First-principles data

1. K$_2$ThCl$_6$ (space group C2/c, monoclinic): r2SCAN+rVV10 maximum zone-center phonon frequency without the nonanalytic correction 294 cm⁻¹, position of the strongest Raman peak 281 cm⁻¹, dS/dΩ of the strongest Raman line with ω > 50 cm⁻¹ 93.4 10⁻⁹ per cm and steradian, area of the dominant Raman line normalised to that of the whole spectrum 42 %, total Raman scattering efficiency above 50 cm⁻¹ (excluding LO modes) 222.8 10⁻⁹ per cm and steradian
2. Te$_4$O$_9$ (space group P$\bar{3}$, trigonal): HSE06+D3 heat of formation -0.93 eV per atom
3. YbNiC2 (space group Amm2): PBEsol (remark: the magnetic order is undecided) largest atomic magnetic moment 0.10 Bohr magnetons, magnetic polarization J 0.03 T, magnitude of the spin polarization at the Fermi level 46 %, magnetic energy difference ΔE = E$_{other}$ − E$_{FM}$ (lowest-energy other order) 0.0 meV per magnetic atom
4. TmBiO3 (space group R3c), (10-10) surface: r2SCAN surface energy 1.02 J/m2
5. Sn(BF4)2 (space group I4/m): r2SCAN, calibrated tin-119 chemical isomer shift 4.88 mm/s
6. Mg$_2$Si$_5$As$_8$ (space group P$\bar{4}$2m, tetragonal): r2SCAN average volume per atom 22.6 Å³/atom
7. CrWO$_4$ (space group C2/m, monoclinic), temperature: 300: r2SCAN (remark: without scattering by spins) lattice thermal conductivity along the most conductive direction at 300 K (BTE, r2SCAN) 49.87 W/m-K, mean κ$_{lat}$ at 300 K with no phonon–isotope scattering (r2SCAN phonon BTE) 35.25 W/m-K, a-axis lattice thermal conductivity at 300 K (r2SCAN, phonon BTE) 25.91 W/m-K, BTE-calculated b-direction phonon thermal conductivity κ$_{ph}$ at 300 K in r2SCAN 49.87 W/m-K, lattice thermal conductivity along [001] at 300 K obtained by solving the BTE with r2SCAN force constants 28.69 W/m-K
8. Pb2FeRuO6 (space group I4mm): HSE06 (remark: with spin-orbit coupling) energy relative to competing phases 53 meV/atom
9. TiTa4Ge3 (space group I4/mcm), start: r²SCAN: G0W0 from r2SCAN G0W0 quasiparticle lifetime of electrons 2 eV above the Fermi level 10.8 fs, G₀W₀ IMFP for 2 eV electrons 2.7 nm, G0W0 hole lifetime at 2 eV 10.2 fs, inelastic mean free path (IMFP) of 2 eV holes from G₀W₀ 1.9 nm, G₀W₀ IMFP for 5 eV electrons 0.4 nm
10. CdBe$_2$Te$_3$(310) slab (space group Cmc2$_1$, orthorhombic): r2SCAN+rVV10 surface energy 0.44 J/m2
11. Ca$_2$CrRe$_2$O$_{12}$ (space group C2/c, monoclinic): DD-r2SCANH with spin-orbit coupling calculated band-gap energy 5.59 eV
12. ordered In$_{0.25}$Al$_{0.75}$As(104) slab (space group I$\bar{4}$2m, tetragonal): r2SCAN+rVV10 surface energy 0.90 J/m2